Calculated properties

Formula & Case & Method & Remark & Reaction enthalpy at 298 K [eV] \\
\hline
reaction Ni(dmap)2(g) + 4 SiH3Cl(g) → NiSi2(s) + Hdmap(g) + CH3N(CH3)CH2C(CH3)O(g) + 2 SiH2Cl2(g) + 4 H2(g) & Hdmap: 1-dimethylamino-2-propanol, dmap: 1-dimethylamino-2-propoxide & ωB97M(2) with measured sublimation enthalpies and rev-vdW-DF2's formation energy of the solid & the same calculation in ωB97M-V missed its lab check & -0.70 \\
the reaction Mo((CH3)3CN)2(N(CH3)2)2(g) + Si2H6(g) → MoSi2(s) + (CH3)3CNH2(g) + CH3C(CH2)CH3(g) + 2 CH3NCH2(g) + 7/2 H2(g) + 1/2 N2(g) & - & ωB97M-V with measured sublimation enthalpies and rev-vdW-DF2's formation energy of the solid & this method missed its lab check & -1.46 \\
reaction W((CH3)3CN)2(N(CH3)2)2(g) → W(s) + 2 CH3C(CH2)CH3(g) + 4 HCN(g) + 5 H2(g) & - & ωB97M-V with measured sublimation enthalpies & this method missed its lab check & 6.94 \\
reaction Co(iPr-amd)2(g) + 12 HCOOH(g) → Co(s) + 4 HCN(g) + 24 CO(g) + 27 H2(g) & iPr-amd: N,N'-diisopropylacetamidinate & ωB97M(2) with measured sublimation enthalpies & the same calculation in ωB97M-V missed its lab check & 27.14 \\
reaction 8 Ti(CH3)Cl3(g) + SiCl4(g) + 4 H2(g) → TiSi(s) + 7 TiCl4(g) + 8 CH4(g) & - & ωB97M(2) with measured sublimation enthalpies and rev-vdW-DF2's formation energy of the solid & the same calculation in ωB97M-V missed its lab check & -8.19 \\
reaction Ru(PhEt)(chd)(g) + O3(g) → Ru(s) + PhEt(g) + C6H6(g) + O2(g) + H2O(g) & PhEt: ethylbenzene, chd: 1,3-cyclohexadiene & CCSD(T) with measured sublimation enthalpies & - & -4.82 \\
reaction NiCp(NO)(g) + Al(CH3)3(g) → NiAl(s) + CpH(g) + CO(g) + 1/2 N2(g) + 2 CH4(g) & - & CCSD(T) with measured sublimation enthalpies and rev-vdW-DF2's formation energy of the solid & - & -3.56 \\
reaction Rh(acac)(cod)(g) + 3/4 (CH3)3CNH2(g) → Rh(s) + 15/4 CH3CHCH2(g) + 2 CH2CO(g) + 3/4 HCN(g) & acac: acetylacetonate, cod: 1,5-cyclooctadiene & ωB97M-V with measured sublimation enthalpies & this method missed its lab check & 4.19 \\
reaction 5 TiCpCl3(g) + 3 SiCl4(g) + 16 H2(g) → Ti5Si3(s) + 5 CpH(g) + 27 HCl(g) & - & CCSD(T) with measured sublimation enthalpies and rev-vdW-DF2's formation energy of the solid & - & 25.30 \\
the reaction MoO2(acac)2(g) + 5/6 NH3(g) → Mo(s) + 7/4 Hacac(g) + 5/4 CO(g) + 5/12 N2(g) + 5/4 H2O(g) & Hacac: acetylacetone (enol), acac: acetylacetonate & CCSD(T) with measured sublimation enthalpies & - & 1.45 \\
reaction 1/2 [Cu(Me-amd)]2(g) + Al(CH3)3(g) → Cu(s) + Al(Me-amd)(CH3)2(g) + CH3(g) & Me-amd: N,N'-dimethylacetamidinate & ωB97M(2) with measured sublimation enthalpies & the same calculation in ωB97M-V missed its lab check & 0.07 \\
reaction Ni(tmeda)Cl2(g) + CH3CH(CH3)OH(g) → Ni(s) + tmeda(g) + CH3C(CH3)O(g) + 2 HCl(g) & tmeda: tetramethylethylenediamine & CCSD(T) with measured sublimation enthalpies & - & 2.10 \\
reaction Pt(MeCp)(CH3)3(g) + (CH3)3CNH2(g) → Pt(s) + CH3C(CH2)NH2(g) + 5 C2H4(g) & - & ωB97M-V with measured sublimation enthalpies & this method missed its lab check & 1.84 \\